| Compound | Space group | Case | Method | Remark | Result | measured |
|---|---|---|---|---|---|---|
| Nb2GeC (niobium germanium carbide) | P3m1, #156 | - | SevenNet-l3i5 (machine-learned potential) | - | lowest zone-centre optic mode frequency (negative when imaginary) 44.48 cm⁻¹ | - |
| Y3Sc2AlN6 | P3m1, #156 | - | MACE-MPA-0 (machine-learned potential) | - | lowest zone-centre optic mode frequency (negative when imaginary) 78.51 cm⁻¹ | - |
| layered lithium niobite | - | (0001) biaxial strain, ε = +1% | DFT-PBE | - | lowest zone-centre optic mode frequency (negative when imaginary) 63.30 cm⁻¹; mean high-frequency relative permittivity 8.779; static refractive index n(0) averaged over directions 2.963 | - |
| ordered W0.5Mo0.5Se2 | P-6m2, #187 | (0001) biaxial strain, ε = +1.6% | GFN1-xTB (tight binding) | doubtful: it relaxed to a cell whose proportions differ from the given one's by over 8% | lowest zone-centre optic mode frequency (negative when imaginary) 18.48 cm⁻¹ | - |
| CdI2 | - | sheet | DFT (r2SCAN) | - | lowest zone-centre optic mode frequency (negative when imaginary) 49.19 cm⁻¹ | - |
| ordered Al0.5In0.5Sb | P-4m2, #115 | uniaxial strain ∥ [001]: -0.75% | PET-OMAD-S (machine-learned potential) | - | lowest zone-centre optic mode frequency (negative when imaginary) 50.95 cm⁻¹ | - |
| PtMoS4 | P-3m1, #164 | - | GFN1-xTB (tight binding) | doubtful: it relaxed to a cell whose proportions differ from the given one's by over 8% | lowest zone-centre optic mode frequency (negative when imaginary) 11.01 cm⁻¹ | - |
| zabuyelite (lithium carbonate) | - | - | DFT-PBE | - | lowest zone-centre optic mode frequency (negative when imaginary) 92.77 cm⁻¹; mean high-frequency relative permittivity 2.388; static refractive index n(0) averaged over directions 1.545 | refractive index = 1.43 (monoclinic, at 589 nm, lower of two listed values) |